baddeleyite-type HfO2, B at an interstitial site (B_i), total magnetic moment 0 μB for q = -1 and 1 μB for q = -2 / DFT (r2SCAN) (remark: one charge is never the lowest (negative U); such values missed their lab check) / relaxation energy (charge -1, from the geometry of charge -2): 1.44 eV / Huang Rhys factor (charge -1, from the geometry of charge -2): 44 / effective phonon energy (charge -1, along the -1/-2 configuration coordinate): 29 meV / effective phonon energy (charge -2, along the -1/-2 configuration coordinate): 31 meV
monoclinic InGaZnO4 (P2/m, no. 10), Zn vacancy (VZn), ordered-cation model, N↑ − N↓ equivalent to 0 μB at q = 0 and 1 μB at q = -1, q = 0 not in its lowest-energy configuration but a metastable one / hybrid DFT (HSE06) (remark: one charge is never the lowest (negative U); may be a broken-symmetry spin state; from an extrapolated curve; such values missed their lab check) / relaxation energy (charge 0, from the geometry of charge -1): 0.88 eV / Huang Rhys factor (charge 0, from the geometry of charge -1): 29